Calculated properties

Calculations on Sn6SiGe5 (Cm) with SCAN+rVV10 (remark: doubtful: it includes the strain energy of another functional's geometry) yield an excess enthalpy over a mechanical mixture of Imm2 SnGe and Imm2 SnSi of -0.899 meV atom⁻¹.